Computed values

| Crystal | Symmetry | Functional | Tc (iso. Eliashberg, w/ SOC) [K] |
|---|---|---|---|
| TiTa3 | R3m | isotropic Eliashberg theory in PBEsol, with spin-orbit coupling | 9.7 |
| TiAl3-type Pt3Ta | - | isotropic Eliashberg theory in PBEsol, with spin-orbit coupling | 0.0 |